formula, case, functional, remark, O 1s BE shift (initial state only) vs. mean O BE of the defect-free film [eV], initial-state chemical shift of the O 1s XPS binding energy from the same atom's defect-free value [eV]
low-density amorphous InGaZnO4 (4.75 g/cm³), "O atom (bonded to 1 In and 2 Zn; 3.27 Å from the defect) at an O vacancy holding one H (charge +1; as H on metal; the missing O was bonded to 2 In and 1 Ga; nearest metals Ga at 1.9 Å, In at 2.4 Å, In at 2.9 Å, Zn at 3.3 Å and Zn at 4.0 Å)", r2SCAN, "not checked against measurements; a learned potential made the glass; without the cell's charged background, about 0.2 eV higher per unit of positive charge; with the core hole its sign may differ", 0.32, 0.16